Simulation summary

DFT-PBEsol gives TiInN2 [P4/mmm] (on the lattice of HfTiN2) a B0 of 283 GPa. DFT-PBEsol predicts that a two-dimensional (2D) nanosheet of SnGeS4 has a valence band maximum below the vacuum level of 6.5 eV. HSE03 predicts that rocksalt barium sulfide [Fm-3m, No. 225] has a computed minimum direct band gap of 2.984 eV. As measured, it has a smallest direct gap of 3.94 eV (NaCl type, single crystal, 2 K, direct gap at X point). DFT-r2SCAN gives tetragonal BaSrHfSnO6 [P4/n, No. 85] a D_calc of 7.383 g cm⁻³, a mean distance to the closest neighbouring atom of 2.195 angstrom, a lattice constant a of 5.803 angstrom and a lattice parameter c of 8.257 angstrom. LAK predicts that a two-dimensional (2D) nanosheet of Al6Se5S (strained +0.5% along both in-plane axes) has a conduction band minimum below the vacuum level of 3.6 eV. DFT-r2SCAN predicts that monoclinic ZnGe3O7 [C2, No. 5] (remark: doubtful) has a directional harmonic mean hole mass ⟨1/mh*⟩⁻¹ of 1.748 m₀. DFT-PBEsol gives Zn2SeS [P3m1] (-1% uniaxial strain along [11-20]) a mean lateral strain ε_lat of 0.291 %. LAK gives tetragonal lanthanum silver copper germanide (La2AgCuGe4) [P-4m2, No. 115] (remark: doubtful: it includes the strain energy of another functional's geometry) an E_f of -0.3 eV per atom.